* amorphous phase of InGaZnO4 (3 K/ps quench), O atom (bonded to 2 In and 2 Zn; 2.81 Å from the defect) at an O vacancy holding one H (charge -1; as H on metal; the missing O was bonded to 2 In and 1 Zn; nearest metals In at 1.8 Å, In at 1.8 Å, Zn at 2.0 Å, Ga at 3.0 Å and Ga at 3.4 Å): LAK on r2SCAN geometries (remark: such values missed their lab check; a learned potential made the glass; metals trap two of the electrons, and in HSE06 such forms are almost never as stable as charge +1) ¹⁷O quadrupole coupling C_Q (eQV_zz/h) 1.79 MHz